First-principles data

Formula, Space group, Method, Calculated energy band gap [eV]
RbMnBrCl2, "R-3m, #166", HSE06, 5.1
BaLaF5, "P4/mmm, #123", HSE06, 8.1